Computed values

| Compound | Space group | lab value | Functional | Result |
|---|---|---|---|---|
| Bi₄SeS₃I₄ | Pm, no. 6 | - | r2SCAN | volumetric mass density 6.293 g cm⁻³; avg. NN distance rNN 2.819 Å; a-axis lattice constant 8.836 Å; unit cell dimension b 4.212 Å; lattice parameter c 10.77 Å; lattice angle β of the conventional cell 90.55 ° |
| Hf₃Nb₂C₂N₃ | Imm2, no. 44 | - | r2SCAN | volumetric mass density 11.37 g cm⁻³; avg. NN distance rNN 2.244 Å; a-axis lattice constant 3.194 Å; unit cell dimension b 4.500 Å; lattice parameter c 16.00 Å; average nearest-neighbor distance around Hf (CN = 6) 2.258 Å |
| Ce₃HfO₈ (cerium hafnium oxide) | Pm3̄m, no. 221 | - | PBEsol | volumetric mass density 8.082 g cm⁻³; avg. NN distance rNN 2.248 Å; a-axis lattice constant 5.305 Å; average nearest-neighbor distance around Ce (CN = 8) 2.323 Å; average nearest-neighbor distance around Hf (CN = 8) 2.224 Å |
| BAlN₂ | Pmn2₁, no. 31 | - | PBEsol | volumetric mass density 3.415 g cm⁻³; avg. NN distance rNN 1.636 Å; a-axis lattice constant 2.821 Å; unit cell dimension b 5.044 Å; lattice parameter c 4.498 Å; average nearest-neighbor distance around B (CN = 4) 1.636 Å |
| ScGaBiAlO6 | R3 | - | PBE | volumetric mass density 6.591 g cm⁻³; avg. NN distance rNN 1.997 Å; a-axis lattice constant 5.350 Å; lattice parameter c 13.62 Å; average nearest-neighbor distance around Ga (CN = 6) 2.034 Å; average nearest-neighbor distance around Bi (CN = 6) 2.389 Å |
| ordered AlAs₀.₅P₀.₅ | P4̄m2, no. 115 | - | r2SCAN | volumetric mass density 3.055 g cm⁻³; avg. NN distance rNN 2.404 Å; average nearest-neighbor distance around P (CN = 4) 2.390 Å; average nearest-neighbor distance around As (CN = 4) 2.443 Å |
| Ca3SnTe4 | Pm-3m | - | PBEsol | volumetric mass density 4.942 g cm⁻³; avg. NN distance rNN 3.157 Å; a-axis lattice constant 6.315 Å; average nearest-neighbor distance around Sn (CN = 6) 3.157 Å; average nearest-neighbor distance around Ca (CN = 6) 3.157 Å |
| ordered Al₀.₅Ga₀.₅Sb₀.₂₅As₀.₇₅ | Cmm2, no. 35 | - | PBE | volumetric mass density 4.434 g cm⁻³; avg. NN distance rNN 2.524 Å; a-axis lattice constant 8.296 Å; unit cell dimension b 8.312 Å; lattice parameter c 5.865 Å; average nearest-neighbor distance around Al (CN = 4) 2.536 Å |
| Ta₃Se₂S₂ | Cm, no. 8 | - | PBE | volumetric mass density 9.716 g cm⁻³; avg. NN distance rNN 2.520 Å; a-axis lattice constant 13.88 Å; unit cell dimension b 3.307 Å; lattice parameter c 6.229 Å; lattice angle β of the conventional cell 113.9 ° |
| CdGeFe₄O₈ | F4̄3m, no. 216 | - | PBE | volumetric mass density 5.500 g cm⁻³; avg. NN distance rNN 1.960 Å; a-axis lattice constant 8.652 Å; average nearest-neighbor distance around Ge (CN = 4) 1.844 Å; average nearest-neighbor distance around Cd (CN = 4) 2.112 Å |
| Ba4TeS3 | Pm-3m | - | PBEsol | volumetric mass density 4.647 g cm⁻³; avg. NN distance rNN 3.256 Å; a-axis lattice constant 6.513 Å; average nearest-neighbor distance around S (CN = 6) 3.256 Å; average nearest-neighbor distance around Te (CN = 6) 3.256 Å |
| SrHfBi2Sb4 | P4/mmm | - | PBEsol | volumetric mass density 8.948 g cm⁻³; avg. NN distance rNN 3.226 Å; a-axis lattice constant 5.176 Å; lattice parameter c 8.111 Å; average nearest-neighbor distance around Bi (CN = 8) 3.292 Å; average nearest-neighbor distance around Sb (CN = 8) 3.292 Å |
| SiSSe | Pc | SiSSe (phase not stated): density = 2.67 g/cm³ (orthorhombic, shock-synthesised, X-ray density) | LDA | volumetric mass density 3.409 g cm⁻³; avg. NN distance rNN 2.181 Å; a-axis lattice constant 5.894 Å; unit cell dimension b 7.829 Å; lattice parameter c 5.915 Å; lattice angle β of the conventional cell 96.81 ° |
| ordered W₀.₇₅Mo₀.₂₅SeTe₀.₅S₀.₅ | Pm, no. 6 | - | PBE+D3(BJ) | volumetric mass density 8.775 g cm⁻³; avg. NN distance rNN 2.501 Å; a-axis lattice constant 5.694 Å; unit cell dimension b 3.298 Å; lattice parameter c 12.93 Å; lattice angle β of the conventional cell 91.12 ° |
| ordered Cs₀.₅Rb₀.₅LaSi₄ | C2, no. 5 | - | PBEsol | volumetric mass density 4.239 g cm⁻³; avg. NN distance rNN 2.664 Å; a-axis lattice constant 9.221 Å; unit cell dimension b 9.490 Å; lattice parameter c 6.454 Å; lattice angle β of the conventional cell 90.13 ° |
| SrCaPb2O6 | I-42m | - | PBEsol | volumetric mass density 7.374 g cm⁻³; avg. NN distance rNN 2.229 Å; a-axis lattice constant 5.794 Å; lattice parameter c 8.561 Å; average nearest-neighbor distance around Pb (CN = 6) 2.154 Å |
| MgCd2Co3O6 | Cm | - | PBE | volumetric mass density 5.404 g cm⁻³; avg. NN distance rNN 2.002 Å; a-axis lattice constant 12.21 Å; unit cell dimension b 3.361 Å; lattice parameter c 8.080 Å; lattice angle β of the conventional cell 104.6 ° |
| La₄Si₃O₁₂ | R3̄m, no. 166 | La4Si3O12 (hexagonal, P63/m): density = 5.3 g/cm³ | r2SCAN | volumetric mass density 6.697 g cm⁻³; avg. NN distance rNN 1.912 Å; a-axis lattice constant 5.265 Å; lattice parameter c 25.78 Å; average nearest-neighbor distance around Si (CN = 6) 1.832 Å |
| CaCuPt₄ intermetallic | Cmmm, no. 65 | - | r2SCAN | volumetric mass density 14.01 g cm⁻³; avg. NN distance rNN 2.676 Å; a-axis lattice constant 5.399 Å; unit cell dimension b 8.916 Å; lattice parameter c 4.352 Å; average nearest-neighbor distance around Cu (CN = 6) 2.607 Å |
| ordered Ba₀.₅Sr₀.₅HfO₃ | P4/mmm, no. 123 | - | PBEsol | volumetric mass density 8.017 g cm⁻³; avg. NN distance rNN 2.232 Å; a-axis lattice constant 5.835 Å; lattice parameter c 4.124 Å; average nearest-neighbor distance around Hf (CN = 6) 2.063 Å |
| AlIn₂Ga₃P₆ (aluminum indium gallium phosphide) | Cm, no. 8 | - | PBEsol | volumetric mass density 4.139 g cm⁻³; avg. NN distance rNN 2.380 Å; a-axis lattice constant 13.10 Å; unit cell dimension b 3.945 Å; lattice parameter c 11.19 Å; lattice angle β of the conventional cell 115.3 ° |
| Sn₂GeSi₂₁ | Cm, no. 8 | - | PBEsol | volumetric mass density 2.946 g cm⁻³; avg. NN distance rNN 2.368 Å; a-axis lattice constant 14.52 Å; unit cell dimension b 11.70 Å; lattice parameter c 6.738 Å; lattice angle β of the conventional cell 117.5 ° |
| Ga₄AsN₃ | P4̄3m, no. 215 | - | r2SCAN | volumetric mass density 5.943 g cm⁻³; avg. NN distance rNN 2.054 Å; a-axis lattice constant 4.800 Å; average nearest-neighbor distance around N (CN = 4) 2.023 Å; average nearest-neighbor distance around As (CN = 4) 2.270 Å |
| TiV2MoO8 | P-1 | - | PBEsol | volumetric mass density 5.077 g cm⁻³; avg. NN distance rNN 1.935 Å; a-axis lattice constant 4.627 Å; unit cell dimension b 5.435 Å; lattice parameter c 5.435 Å; average nearest-neighbor distance around V (CN = 6) 1.939 Å |
| ordered Zn₀.₅Cd₀.₅Te₀.₅Se₀.₅ | Pmm2, no. 25 | - | PBE | volumetric mass density 5.393 g cm⁻³; avg. NN distance rNN 2.612 Å; average nearest-neighbor distance around Cd (CN = 4) 2.760 Å; average nearest-neighbor distance around Zn (CN = 4) 2.604 Å |
| YScAl₂O₆ (yttrium scandium aluminum oxide) | R3, no. 146 | - | PBEsol | volumetric mass density 4.457 g cm⁻³; avg. NN distance rNN 1.974 Å; a-axis lattice constant 5.189 Å; lattice parameter c 13.60 Å; average nearest-neighbor distance around Sc (CN = 6) 2.086 Å; average nearest-neighbor distance around Y (CN = 6) 2.285 Å |
| Hf₃MoW₂N₆ (hafnium molybdenum tungsten nitride) | P3, no. 143 | - | PBE | volumetric mass density 12.85 g cm⁻³; avg. NN distance rNN 2.096 Å; a-axis lattice constant 5.255 Å; lattice parameter c 5.855 Å; average nearest-neighbor distance around W (CN = 3) 2.070 Å; average nearest-neighbor distance around Mo (CN = 3) 2.148 Å |
| YLaGe2O7 | C2 | - | PBEsol | volumetric mass density 4.994 g cm⁻³; avg. NN distance rNN 1.854 Å; a-axis lattice constant 7.214 Å; unit cell dimension b 9.259 Å; lattice parameter c 4.920 Å; lattice angle β of the conventional cell 101.0 ° |
| SrEuSi₄ (strontium europium silicide) | I4̄m2, no. 119 | - | PBEsol | volumetric mass density 4.677 g cm⁻³; avg. NN distance rNN 2.579 Å; a-axis lattice constant 4.276 Å; lattice parameter c 13.67 Å; average nearest-neighbor distance around Si (CN = 3) 2.375 Å |
| ordered Hf₀.₂₅Zr₀.₇₅O₂ | C2/m, no. 12 | - | PBEsol | volumetric mass density 6.347 g cm⁻³; avg. NN distance rNN 2.089 Å; a-axis lattice constant 9.689 Å; unit cell dimension b 6.467 Å; lattice parameter c 4.845 Å; lattice angle β of the conventional cell 90.05 ° |
| Sn₅CGe₄ | Imm2, no. 44 | - | PBEsol | volumetric mass density 5.821 g cm⁻³; avg. NN distance rNN 2.469 Å; a-axis lattice constant 4.152 Å; unit cell dimension b 20.93 Å; lattice parameter c 5.881 Å; average Sn nearest-neighbor distance 2.401 Å |
| ordered ScAs₀.₇₅P₀.₂₅ | Pm3̄m, no. 221 | - | r2SCAN | volumetric mass density 4.483 g cm⁻³; avg. NN distance rNN 2.722 Å; a-axis lattice constant 5.444 Å; average nearest-neighbor distance around As (CN = 6) 2.722 Å; average nearest-neighbor distance around P (CN = 6) 2.722 Å |